compound, symmetry, case, theory, result
K2HfCl2I4, #12, +2.4% uniaxial strain along [001], DFT (PBEsol), "strain energy 1.178 meV atom⁻¹; σ (uniaxial, tension positive) 0.417 GPa"
SnSiO4, #65, +2% uniaxial strain along [001], PET-OMat-S (machine-learned potential), "strain energy 4.038 meV atom⁻¹; σ (uniaxial, tension positive) 6.343 GPa"
InAl3Ga2N6, Cm, +1.5% biaxial strain in the (001) plane, DFT (PBEsol), strain energy 6.268 meV atom⁻¹; average in-plane stress (σxx + σyy)/2 (tensile > 0) 5.696 GPa
GaAlP2, #156, +1.2% shear strain between [1-100] and [0001], r2SCAN meta-GGA, strain energy 0.396 meV atom⁻¹; tangential stress 0.526 GPa
RbSrCO3F, #187, "+2% biaxial strain in the (10-10) plane, other dimensions held", r²SCAN+D3(BJ)-ATM, strain energy 4.708 meV atom⁻¹; average in-plane stress (σxx + σyy)/2 (tensile > 0) 2.164 GPa
t-lanthanum niobate, -, +3% uniaxial strain along [001], PET-OMat-S (machine-learned potential), "strain energy 4.505 meV atom⁻¹; σ (uniaxial, tension positive) 3.244 GPa"
Zn3Se2Te, #44, +3% biaxial strain in the (001) plane, SevenNet-l3i5+D3(BJ) (machine-learned potential), strain energy 6.332 meV atom⁻¹; average in-plane stress (σxx + σyy)/2 (tensile > 0) 1.380 GPa
ZnGeO3, Amm2, +2.4% uniaxial strain along [010], PET-OMat-S+D3(BJ) (machine-learned potential), "strain energy 4.938 meV atom⁻¹; σ (uniaxial, tension positive) 4.562 GPa"
Li2PbGeS3Se, #8, -1% biaxial strain in the (010) plane, PET-MAD-S 1.6 (machine-learned potential), strain energy 1.073 meV atom⁻¹; average in-plane stress (σxx + σyy)/2 (tensile > 0) -0.755 GPa
HfZrGe2O8, #119, +1.6% biaxial strain in the (100) plane, DFT (PBEsol), strain energy 8.528 meV atom⁻¹; average in-plane stress (σxx + σyy)/2 (tensile > 0) 7.096 GPa
pyrite-type SiN2, -, -2% uniaxial strain along [111], N12, "strain energy 8.292 meV atom⁻¹; σ (uniaxial, tension positive) -18.07 GPa"
aluminum antimonide (AlSb), -, +0.75% biaxial strain in the (110) plane, PET-OMAD-S (machine-learned potential), strain energy 1.045 meV atom⁻¹; average in-plane stress (σxx + σyy)/2 (tensile > 0) 0.784 GPa
In5AlAs2Sb4, #156, -1% biaxial strain in the (0001) plane, r²SCAN+SOC, strain energy 2.043 meV atom⁻¹; average in-plane stress (σxx + σyy)/2 (tensile > 0) -1.036 GPa
SnGe, #44, +3.38% shear strain between [010] and [100], GFN1-xTB (tight binding), strain energy 2.081 meV atom⁻¹; tangential stress 0.698 GPa
cadmium telluride (CdTe), -, "+1.6% uniaxial strain along [110], other dimensions held", MACE-MPA-0 (machine-learned potential), "strain energy 1.529 meV atom⁻¹; σ (uniaxial, tension positive) 0.824 GPa"
beta-HfMo2O8, C2/c, +1% biaxial strain in the (001) plane, r²SCAN+rVV10, strain energy 1.678 meV atom⁻¹; average in-plane stress (σxx + σyy)/2 (tensile > 0) 2.080 GPa
Cu2Al2SeS3, #5, +1% uniaxial strain along [010], PET-OMAD-S (machine-learned potential), "strain energy 0.307 meV atom⁻¹; σ (uniaxial, tension positive) 0.536 GPa"
stannite-type CZTSe, -, -2.4% uniaxial strain along [110], PET-OMAD-S (machine-learned potential), "strain energy 2.767 meV atom⁻¹; σ (uniaxial, tension positive) -1.632 GPa"
CdZn3S3Te, #156, +1.5% uniaxial strain along [1-100], DFT (PBEsol), "strain energy 1.104 meV atom⁻¹; σ (uniaxial, tension positive) 1.047 GPa"
Mg2Zn3STe4, R3m, +1.5% biaxial strain in the (11-20) plane, DFT (PBEsol), strain energy 3.353 meV atom⁻¹; average in-plane stress (σxx + σyy)/2 (tensile > 0) 1.280 GPa
silver aluminum sulfide (AgAlS2), #156, "+1% biaxial strain in the (10-10) plane, other dimensions held", SCAN+rVV10, strain energy 2.320 meV atom⁻¹; average in-plane stress (σxx + σyy)/2 (tensile > 0) 2.137 GPa
AlB3N4, #6, -1.5% uniaxial strain along [001], GFN1-xTB (tight binding), "strain energy 1.082 meV atom⁻¹; σ (uniaxial, tension positive) -2.901 GPa"
GeBi2SeTe3, #160, "+3.6% biaxial strain in the (11-20) plane, other dimensions held", r²SCAN+rVV10, strain energy 16.58 meV atom⁻¹; average in-plane stress (σxx + σyy)/2 (tensile > 0) 2.084 GPa
Mg2Sn2Se3Te, Cm, -3% biaxial strain in the (100) plane, r2SCAN meta-GGA, strain energy 10.30 meV atom⁻¹; average in-plane stress (σxx + σyy)/2 (tensile > 0) -2.025 GPa